Computed values

HSE06-D3(BJ)//r2SCAN+rVV10 predicts that the reaction [C4H9S]* + Ru(tmm)(CO)3 → [C4H9S]Ru(tmm)(CO)2* + CO (Ru(tmm)(CO)3 = tricarbonyl(trimethylenemethane)ruthenium) at a full inhibitor layer of butanethiol (bound by BuSH + F* → C4H9S* + HF; 4.2 per nm²) on F-terminated amorphous HfO2 (6.7 F nm⁻²) (A = 1.19 nm² per cell) (remark: not checked against measurements; an unconfirmed saddle; one patch of a glass that a learned potential made; the slab has a lower form) has an apparent activation energy relative to the separated reactants of 1.65 eV and an activation energy from the adsorbed state of 2.33 eV. r2SCAN+rVV10 predicts that the reaction O-[C3H9Si]* + HfCl4 → O-HfCl3* + [C3H9Si]Cl at a full inhibitor layer of (dimethylamino)trimethylsilane (bound by SiMe3(NMe2) + H* → SiC3H9* + C2H7N; 2.5 per nm²) on α-cristobalite SiO2(101) with 4.9 single silanols per nm² (1.63 nm² cell) (remark: not checked against measurements) has an apparent activation energy relative to the separated reactants of 1.10 eV and a ΔE_r for non-interacting reactants going to non-interacting products of -0.29 eV. rev-vdW-DF2//r2SCAN+rVV10 predicts that the reaction [C4H9S]* + CCTBA → [C4H9S]Co2(CO)5(C6H10)* + CO (CCTBA = dicobalt hexacarbonyl tert-butylacetylene) at a full inhibitor layer of butanethiol (bound by BuSH → C4H9S* + ½ H2; 5.6 per nm²), less one molecule per cell, on bare TiN(100) (1.78 nm² cell) (remark: not checked against measurements; a structure isn't fully relaxed; from a constrained structure, not a true saddle; the reference layer relaxed to a lower form) has an apparent activation energy relative to the separated reactants of 4.25 eV. rev-vdW-DF2//r2SCAN+rVV10 gives the reaction TaCl5 → TaCl4* + Cl* at a full inhibitor layer of butanethiol (bound by BuSH → C4H9S* + ½ H2; 5.7 per nm²) on bare Ru(0001) (1.57 nm² cell) (remark: not checked against measurements; an unconfirmed saddle; the inhibitors move aside, over an unknown barrier) an apparent activation energy relative to the separated reactants of 1.26 eV, an activation energy from the adsorbed state of 1.85 eV and a ΔE_TS = E_TS(with inhibitor) − E_TS(without inhibitor), best site on each surface of 4.61 eV. rev-vdW-DF2//r2SCAN+rVV10 predicts that the reaction Cu(hfac)2 → Cu(hfac)* + hfac* (Cu(hfac)2 = bis(hexafluoroacetylacetonato)copper) at a full inhibitor layer of butanethiol (bound by BuSH → C4H9S* + ½ H2; 6.1 per nm²) on clean copper (111) surface (A = 1.48 nm² per cell) (remark: not checked against measurements; a surface atom is drawn up, over an unknown barrier; from a constrained structure, not a true saddle) has an apparent activation energy relative to the separated reactants of 1.15 eV, an activation energy from the adsorbed state of 2.22 eV and a ΔE_TS = E_TS(with inhibitor) − E_TS(without inhibitor), best site on each surface of 2.48 eV. rev-vdW-DF2//r2SCAN+rVV10 gives the reaction Hf(NEtMe)4 → C12H31HfN4* + H* (by C-H scission; Hf(NEtMe)4 = tetrakis(ethylmethylamido)hafnium) at a full inhibitor layer of butanethiol (bound by BuSH → C4H9S* + ½ H2; 6.1 per nm²) on clean tungsten (110) surface (A = 1.48 nm² per cell) (remark: not checked against measurements; from a constrained structure, not a true saddle) an apparent activation energy relative to the separated reactants of 6.16 eV, an activation energy from the adsorbed state of 6.67 eV and a ΔE_TS = E_TS(with inhibitor) − E_TS(without inhibitor), best site on each surface of 8.98 eV.